DFT results

rs-CaO (16-f.u. supercell, 4 Ca replaced with Mg), Cm structure, one quasi-random supercell, no external stress, pseudo-cubic axes a, b, c from shortest to longest; DFT-LDA (remark: not checked against measurements); lattice constant a 4.583 Å; lattice constant b 4.583 Å; lattice constant c 4.606 Å; volume per formula unit 24.19 Å³; largest deviation of a cell angle from 90° 0.1 degrees
adsorbate-free TiN(100), one impact of a neutral 50 eV Ar atom, incident at 30° from the normal, on a line that passes 0.06 Å from N at the top and 1.98 Å from Ti 0.2 Å below the top, slab at 0 K; r²SCAN molecular dynamics (remark: one trajectory, not a mean); kinetic energy of the atoms that stay (at the run's end, after 431 fs) 7.23 eV; gain in potential energy (at the run's end, after 431 fs) 12.42 eV; energy carried off by the damping that stands for the surrounding solid (at the run's end, after 431 fs) 24.62 eV
W (space group Im-3m, no. 229), ordered alloy with Pb substituting for 1 of 16 W atoms, neutral W15Pb supercell, space group Pm-3m, uniaxial tension along [100], transverse stresses relaxed; r²SCAN; transverse strain (along [010], at 1% tensile strain) -0.3 %; transverse strain (along [010], at 2.5% tensile strain) -0.8 %; transverse strain (along [010], at 5% tensile strain) -1.5 %; transverse strain (along [010], at 7.5% tensile strain) -2.3 %; transverse strain (along [010], at 10% tensile strain) -3.1 %; transverse strain (along [010], at 12.5% tensile strain) -4.0 %
2H-AlN, nitrogen-site antimony, charge +3, spin 3/2, about C3v symmetry, nucleus: N with 4 Al at 1.83 to 1.92 Å, 3.17 Å from the atom with the most spin, mean of 6 alike; r²SCAN on HSE06 geometries (remark: the ground state is unsure; the sign means little, as η is near 1); quadrupole coupling eQVzz/h of ¹⁴N -0.32 MHz
Zr/TaC(100) (single adatom, bare surface); r²SCAN+rVV10 (remark: this method missed its lab check on barriers); hopping diffusion barrier in the easiest direction 0.190 eV
ordered Hf0.5Zr0.5O2 (space group Pc, no. 7), carbon–scandium defect pair (C_O–Sc_Hf), polar orthorhombic phase, Hf and Zr in alternate (001) planes, charge +2, spin 1/2, on the O site with 1 Hf and 2 Zr at a mean 2.11 Å, about C1 symmetry, nucleus: Zr with 7 O at 2.09 to 2.26 Å, 3.21 Å from the atom with the most spin; DD-PBE0 on HSE06 geometries (remark: the isotropic part lacks core polarization); axial ⁹¹Zr hyperfine coupling b (A∥ = a + 2b) -2.09 MHz
Si–Si bond cleavage by HF in water at the (100)-like SiH2-Si edge site of the H-terminated Si10 cage cluster, plus 3 explicit H2O, etchant conc. 1 M, proceeding associatively; LC-ωPBE-D3(BJ)/SMD//B3LYP-D4 (remark: this method missed its lab check; no saddle was found, so a constrained structure stands in for it); Gibbs energy of the second transition state relative to the separated reactants (Si-Si breaks, 25 °C) 108.0 kJ/mol
reactant complex of the gas-phase protolysis Cu(acac)2 + H2O2 → Cu(acac)(OOH) + Hacac, doublet; Hacac: acetylacetone (enol), acac: acetylacetonate; ωB97X-D3(BJ); entropy at 298 K and 1 bar relative to the separated reactants -153.8 J/(mol K); total Hirshfeld charge on the first reactant's atoms 0.15 e; net spin population on the first reactant's atoms 1.00
adsorbate-free TiC(100), ordered monolayer of the carboxylic acid C13H26O2 (R-COOH → RCOO* + ½ H2, R = dodecyl); r²SCAN+rVV10 on rev-vdW-DF2 geometries (remark: this kind of calculation missed its lab check); packing density with the lowest energy per molecule (out of 3.57, 4.29 and 5.36) 3.57 molecules/nm²
VSi2 (space group P6222, no. 180), free-standing [2-1-10] nanowire (d = 1.17 nm), 39-atom V13Si26 repeat unit; RPBE on rescaled r²SCAN geometries (remark: this method missed its lab check on elements' work functions; partly reconstructed from the ideal cut); work function 4.21 eV
amorphous indium gallium zinc oxide with an atomic ratio of In:Ga:Zn = 5:1:3, O atom (bonded to 2 In and 2 Zn; 2.65 Å from the defect) at an O vacancy holding two H (charge 0; as two H on metals; the missing O was bonded to 2 In, 1 Ga and 1 Zn; nearest metals Zn at 2.1 Å, Ga at 2.1 Å, In at 2.2 Å, In at 2.3 Å and In at 3.4 Å); r²SCAN (remark: not checked against measurements; a learned potential made the glass; with the core hole its sign may differ); initial-state O 1s binding-energy shift (relative to its element's mean in the defect-free film) -0.08 eV; initial-state O 1s binding-energy shift (relative to the same atom without the defect) -0.05 eV
(Ca, Nb)-codoped w-GaN with Ca on 25% and Nb on 12.5% of cation sites, fully relaxed Ga30Ca12Nb6N48 supercell, one special quasi-random structure; DFT-LDA (remark: the same calculation in r2SCAN+rVV10 missed its lab check); optical permittivity perpendicular to c 6.58; optical permittivity along c 6.62
amorphous indium gallium zinc oxide with an atomic ratio of In:Ga:Zn = 1:2:1, Ga atom (bonded to 4 O; 3.21 Å from the defect) at an O vacancy (charge +2; the missing O was bonded to 1 In, 1 Ga and 1 Zn; nearest metals Zn at 2.5 Å, In at 2.8 Å, Ga at 2.9 Å, Ga at 3.2 Å and Zn at 3.3 Å); r²SCAN (remark: not checked against measurements; a learned potential made the glass; without the cell's charged background, about 0.2 eV higher per unit of positive charge; with the core hole its sign may differ); initial-state Ga 1s binding-energy shift (relative to its element's mean in the defect-free film) 0.57 eV; initial-state Ga 1s binding-energy shift (relative to the same atom without the defect) 0.17 eV
SiH2Cl on Ni/Si-terminated NiSi(111) with 1.9 Me-amd nm⁻² preadsorbed, 1.54 nm² cell, Me-amd: N,N'-dimethylacetamidinate; RPBE//rev-vdW-DF2 (remark: the same calculation in rev-vdW-DF2 missed its lab check on clean surfaces; the layer rearranges into a higher form than its reference, and a lower one may exist; the search may have missed a lower arrangement of the layer); formation energy (against SiH4(g), HCl(g) and H2(g)) -1.57 eV
a single Sn adatom on θ-TaN(0001), with a full layer of NH in the places of the next N; transition-state theory on r²SCAN+rVV10 with rev-vdW-DF2's prefactor (remark: this method missed its lab check on barriers; the program warned about an electronic state; the slab's magnetism may be an artefact; an idealized termination); rate per path of hopping in the easiest direction (25 °C) 10000 s⁻¹; rate per path of hopping in the easiest direction (100 °C) 520000 s⁻¹; rate per path of hopping in the easiest direction (250 °C) 4.8e+07 s⁻¹; rate per path of hopping in the easiest direction (400 °C) 5.8e+08 s⁻¹
third transition state of the wet etch of GeO2 by aqueous F⁻, for cleavage of the Ge-O bond of the cluster Ge(OGeH3)2(OH)-OGeH3, 3 further explicit waters, etchant at 1 mol/L, associative path; at this point: Ge-O breaks; ωB97M-V/SMD//B3LYP-D4; Ge-O Wiberg bond order (bond to the leaving group) 0.18; intrinsic atomic orbital charge on the central Ge 1.70 e; intrinsic atomic orbital charge on the leaving O -0.81 e